Simulation summary

| Compound | System | Theory | Remark | Result |
|---|---|---|---|---|
| an N dangling bond (backed by three Ga) near the interface of Si3N4 on the polar faces of GaN | 0.9 Å into the GaN from interface 2, the N face, (000-1), of GaN against Si3N4, total charge 0, reaction: N-H + H′2 → N-H′ + HH′ | hybrid DFT (HSE06) | one path at one site in one model; not checked against measurements | ΔEIS relative to a lone neutral passivated DB and H2 gas 0.21 eV; E_final − [E(isolated neutral passivated site) + E(H2, gas)] 0.89 eV |
| a Si dangling bond (backed by three O) near the interface of SiO2 on the polar faces of 4H-SiC | 4.6 Å into the amorphous SiO2 from interface 1, the Si face, (0001), of 4H-SiC against SiO2, total charge 0, reaction: Si-H + H′2 → Si-H′ + HH′ | r2SCAN+rVV10 | one path at one site in one model; the same calculation in HSE06 missed its lab check | ΔEIS relative to a lone neutral passivated DB and H2 gas -0.11 eV; E(TS) w.r.t. isolated passivated site (q = 0) + gas-phase H2 2.71 eV; E_final − [E(isolated neutral passivated site) + E(H2, gas)] -0.07 eV |
| trivalent Si center back-bonded to two N atoms and one O atom near the Si(001)/Si2N2O interface | 3.5 Å into the amorphous Si2N2O from interface 1, total charge 0, reaction: Si-H + H′2 → Si-H′ + HH′ | DFT (r2SCAN) | one path at one site in one model; not checked against measurements | ΔEIS relative to a lone neutral passivated DB and H2 gas 0.80 eV; E(TS) w.r.t. isolated passivated site (q = 0) + gas-phase H2 2.73 eV; E_final − [E(isolated neutral passivated site) + E(H2, gas)] 0.18 eV |
| •Si≡O3 defect near the interface of SiO2 on Si-strained Si0.75Ge0.25(001) | 3.6 Å into the amorphous SiO2 from interface 2, total charge 0, reaction: Si-H + H′2 → Si-H′ + HH′ | DFT (r2SCAN) | one path at one site in one model; the same calculation in HSE06 missed its lab check | ΔEIS relative to a lone neutral passivated DB and H2 gas 0.28 eV; E(TS) w.r.t. isolated passivated site (q = 0) + gas-phase H2 2.62 eV; E_final − [E(isolated neutral passivated site) + E(H2, gas)] -0.01 eV |
| Si-O• centre near the interface of SiO2 on Si(001), model 2 | 3.4 Å into the amorphous SiO2 from interface 2, total charge 0, reaction: O-H + H′2 → O-H′ + HH′ | DFT (r2SCAN) | one path at one site in one model; the same calculation in HSE06 missed its lab check | ΔEIS relative to a lone neutral passivated DB and H2 gas 0.34 eV; E(TS) w.r.t. isolated passivated site (q = 0) + gas-phase H2 2.89 eV; E_final − [E(isolated neutral passivated site) + E(H2, gas)] 0.31 eV |
| Si4O5N2/Si(001) | Si dangling bond (backed by three Si, a model of the Pb1 centre) near the interface, 1.0 Å into the Si from interface 2, total charge 0, reaction: Si-H + H′2 → Si-H′ + HH′ | RPBE | one path at one site in one model; an end point may not be fully relaxed; the same calculation in HSE06 missed its lab check | ΔEIS relative to a lone neutral passivated DB and H2 gas 0.78 eV; E(TS) w.r.t. isolated passivated site (q = 0) + gas-phase H2 3.82 eV; E_final − [E(isolated neutral passivated site) + E(H2, gas)] 0.78 eV |
| a Si dangling bond (backed by three Si) near the interface of Al2O3 on Si(001) | 0.9 Å into the Si from interface 1, the upper (001) face of Si against Al2O3, total charge 0, reaction: Si-H + H′2 → Si-H′ + HH′ | HISS | one path at one site in one model; the same calculation in HSE06 missed its lab check | ΔEIS relative to a lone neutral passivated DB and H2 gas 0.33 eV; E_final − [E(isolated neutral passivated site) + E(H2, gas)] 0.33 eV |
| threefold-coordinated Ga atom with one dangling bond and three N neighbours, near the interface between SiO2 and the polar faces of GaN | 0.7 Å into the GaN from interface 1, the Ga face, (0001), of GaN against SiO2, total charge 0, reaction: Ga-H + H′2 → Ga-H′ + HH′ | DFT (r2SCAN) | one path at one site in one model; an end point may not be fully relaxed; not checked against measurements | ΔEIS relative to a lone neutral passivated DB and H2 gas 0.50 eV |
| O dangling bond (backed by one Ge) near the interface of GeO2 on Ge(001) | 5.0 Å into the amorphous GeO2 from interface 2, total charge 0, reaction: O-H + H′2 → O-H′ + HH′ | hybrid DFT (HSE06) | one path at one site in one model; not checked against measurements | ΔEIS relative to a lone neutral passivated DB and H2 gas -0.01 eV; E(TS) w.r.t. isolated passivated site (q = 0) + gas-phase H2 2.85 eV; E_final − [E(isolated neutral passivated site) + E(H2, gas)] -0.01 eV |
| N DB (backed by 2 Ga + 1 Al) near the Al2O3/Al0.25Ga0.75N(0001) interface | 1.1 Å into the Al0.25Ga0.75N from interface 2, the N face, (000-1), of Al0.25Ga0.75N against Al2O3, total charge 0, reaction: N-H + H′2 → N-H′ + HH′ | hybrid DFT (HSE06) | one path at one site in one model; not checked against measurements | ΔEIS relative to a lone neutral passivated DB and H2 gas 1.45 eV; E(TS) w.r.t. isolated passivated site (q = 0) + gas-phase H2 4.14 eV; E_final − [E(isolated neutral passivated site) + E(H2, gas)] 1.45 eV |
| N DB with two Si back bonds and one Ga back bond near the Si3N4/Al0.25Ga0.75N interfaces on the polar faces | 1.1 Å into the amorphous Si3N4 from interface 1, the metal face, (0001), of Al0.25Ga0.75N against Si3N4, total charge 0, reaction: N-H + H′2 → N-H′ + HH′ | HISS | one path at one site in one model; an end point may not be fully relaxed; the path dips below its start; not checked against measurements | ΔEIS relative to a lone neutral passivated DB and H2 gas 1.97 eV |
| near-interface trivalent silicon (two Si back bonds, one O back bond), HfO2/SiO2 bilayer on Si(001) | 0.5 Å into the Si from interface 4, the lower (001) face of Si against SiO2, total charge 0, reaction: Si-H + H′2 → Si-H′ + HH′ | DFT (r2SCAN) | one path at one site in one model; the reactants have a lower arrangement; the same calculation in HSE06 missed its lab check | ΔEIS relative to a lone neutral passivated DB and H2 gas 0.51 eV |